Simulation summary

DFT (PBEsol) gives Nb2HfCN2(10-10) (P-3m1) (film 10.9 angstroms in thickness) a mean distance to the nearest neighbour of 2.101 Å, a distance between the film's outermost nuclei of 9.546 Å and a shortest distance between two atoms of 2.006 Å.
rev-vdW-DF2 predicts that a sheet of ZrSnS4 (C2/m) (2 layers) has a mean distance to the nearest neighbour of 2.566 Å, a height between the outermost atoms of 8.826 Å and a mean spacing of the layers of 5.878 Å.